First-principles data

Formula, Symmetry, System, Method, Result
Ga3In2P5, #5, on the lattice of In2Ga3As5, GGA-PBE, Voigt–Reuss–Hill shear modulus 35.56 GPa; Hill Young's modulus EH 80.58 GPa; Poisson's ratio (Voigt–Reuss–Hill average) 0.133; polycrystalline P-wave velocity 4.701 km/s; transverse sound velocity vt of the polycrystalline aggregate 3.058 km/s
InN, #216, -, GGA-PBEsol, Voigt–Reuss–Hill shear modulus 51.06 GPa; Hill Young's modulus EH 135.8 GPa; elastic stiffness constant C11 168.8 GPa; elastic stiffness constant C12 114.7 GPa; elastic stiffness constant C44 78.02 GPa; Poisson's ratio (Voigt–Reuss–Hill average) 0.330
In2LaN3, #164, on the lattice of LaSc2N3, GGA-PBEsol, Voigt–Reuss–Hill shear modulus 82.19 GPa; Hill Young's modulus EH 218.2 GPa; elastic stiffness constant C11 322.9 GPa; elastic stiffness constant C12 158.9 GPa; elastic stiffness constant C13 143.1 GPa
Nb3MoN4, P-6m2, -, PET-OMat-S (machine-learned potential), Voigt–Reuss–Hill shear modulus 194.2 GPa; Hill Young's modulus EH 485.0 GPa; elastic stiffness constant C11 561.0 GPa; elastic stiffness constant C12 186.3 GPa; elastic stiffness constant C13 178.7 GPa; elastic stiffness constant C33 698.5 GPa